DFT-PBE gives the (100) surface of orthorhombic Si2CGe [Pmn21, #31] (thickness t = 6.7 Å) a valence band maximum below the vacuum level of 5.0 eV.